DFT results

Calculations on VZr2B4 [Immm] (+2.4% biaxial strain in the (001) plane) with PBEsol yield a volume of 11 Å^3/atom.